DFT results

* aqueous complexation reaction [Ir(H2O)6]³⁺ + CH2N5⁻ = [Ir(CH3N5)(OH)(H2O)4]²⁺ + H2O, ligand, in any protonation state: 5-aminotetrazolate: ωB97M-V/C-PCM//B3LYP-D4 with no outer waters (remark: the same calculation in ωB97M-V/SMD missed its lab check) lg K for complex formation at 25 °C 31.3
* the reaction MoH2Cp2* + H* → MoHCp2* + H2* on Mo(110) precovered with 11.4 H per nm², 1.75 nm² cell: harmonic transition-state theory on rev-vdW-DF2 (remark: this method missed its lab check on clean surfaces' barriers; an adsorbate's ring lies on the surface, and has nearly left its metal; an adsorbed state may be short-lived; the barrier may be far too high, as the path may not begin at the reactant's lowest pose; may be too fast, as any rise to the separated fragments isn't counted) log10 of the forward rate constant in site⁻¹ s⁻¹ at 200 °C and unit coverages -21.1, log10 of the forward rate constant in site⁻¹ s⁻¹ at 300 °C and unit coverages -15.0, log10 of the forward rate constant in site⁻¹ s⁻¹ at 400 °C and unit coverages -10.6
* wurtzite GaN, Li-Sc pair (Li_Ga–Sc_Ga), charge 0, spin 1, about Cs symmetry, nucleus: Sc with 4 N at 2.02 to 2.11 Å, part of the defect, 4.61 Å from the atom with the most spin: r²SCAN on HSE06 geometries (remark: not checked against measurements; the sign means little, as η is near 1) eQV_zz/h at the ⁴⁵Sc nucleus -10.8 MHz
* non-crystalline Ga2O3, O atom (bonded to 3 Ga; to 4 Ga without the defect; 1.72 Å from the defect) at an O vacancy holding one H (charge +1; as H on metal; the missing O was bonded to 3 Ga; nearest metals Ga at 1.8 Å, Ga at 2.1 Å, Ga at 2.4 Å, Ga at 3.2 Å and Ga at 3.5 Å): HSE06 on r²SCAN geometries (remark: such values missed their lab check; a learned potential made the glass) ¹⁷O NMR quadrupolar coupling parameter C_Q 5.66 MHz
* diamond cubic Si, Sn-Zn pair (Sn_Si–Zn_Si), ground-state structure at each charge state q: DD-r²SCAN (remark: the spin is unsure) Ω_rel at q = 0 12.2 Å^3, biaxial strain coefficient of the formation energy, (001) plane, tensile strain positive, charge state q = 0 -95 meV/%, strain derivative of the defect formation energy for uniaxial stress along [110] (tensile strain positive), charge state 0, minimum over defect orientations -102 meV/%, strain sensitivity of the defect formation energy under [110] uniaxial tensile stress, signed maximum over orientations (q = 0) 13 meV/%
* adsorbate-free Ir(111), band of the Si-H stretch of SiH bonded to Cl and two Ir (one mode per cell) at the reacting site before the step SiH2Cl* → SiH2* + Cl* (earlier: SiH2Cl2 dissociates at its bond to Cl), computational cell 1.0 nm² in area: GGA-PBEsol (remark: one H had left the Si atom beforehand, which the equation doesn't show) avg. bond length (stretching bonds) 1.494 angstrom
* anatase TiO2(001) hydroxylated to 4.7 terminal OH groups/nm², surface Ti atom (bonded to 4 O, and to O of the adsorbate; 1.5 Å below the adsorbate-free surface's top heavy atom) beside reacted acetone (turned into C3H7O2 (with OH from the slab, on Ti)), adsorbate coverage of 0.78 per nm²: HSE06 ΔSCF on r²SCAN+rVV10 geometries (remark: the real surface's full reconstruction is left out; other products may be lower; less sure for a transition metal in a compound) titanium 2p3/2 core-electron binding energy shift (ΔCEBE) from the same level in the substrate -0.47 eV
* β-Si3N4(10-10) surface terminated with 4.5 NH2 and 4.5 NH per nm², band of the Si-C stretch of CH3 bonded to Si (mixed with the rock of CH3 bonded to Si; 3 modes per cell) at the reacting site after the step N-H* + SiMe3(NMe2) → N-SiMe3* + HNMe2, computational cell 1.3 nm² in area: GGA-PBEsol (remark: not checked against measurements; the product may have lower forms; rough, from few k-points) absolute IR intensity A per cell (E ∥ surface, both directions summed) 69 km/mol